When CuAlCr2Te6 (R3) is calculated with MACE-MPA-0 (machine-learned potential), the bulk modulus K is 37 GPa.